Calculated properties

Compound	Space group	Case	Functional	Result
tetragonal CaCu₂In	P4/mmm	-	r²SCAN	electronic density of states near the Fermi level (within about 0.2 eV) 0.383 states/eV per atom; ⟨v_F⟩ 7.869 10⁵ m/s; direction-averaged Drude plasma frequency 7.243 eV; basal-plane Drude plasma energy ħω_p 6.154 eV; unscreened plasma frequency along c 9.035 eV; orientation-averaged ρλ product 9.346 10⁻¹⁶ Ω m²
rhombohedral Si₂Se₃	R3̄m	-	SCAN	electronic density of states near the Fermi level (within about 0.2 eV) 0.274 states/eV per atom
orthorhombic HfTaNbC₃	Imm2	-1.5% uniaxial strain parallel to [100]	HSE06	electronic density of states near the Fermi level (within about 0.2 eV) 0.249 states/eV per atom; strain-induced change in total energy 4.429 meV/atom; longitudinal stress in uniaxial tension (+) or compression (−) -8.251 GPa
CrRh4	I4/m	+1% uniaxial strain along [100]	WC	electronic density of states near the Fermi level (within about 0.2 eV) 1.127 states/eV per atom; near-E_F spin polarization 16.64 %; maximum local spin moment 1.864 μB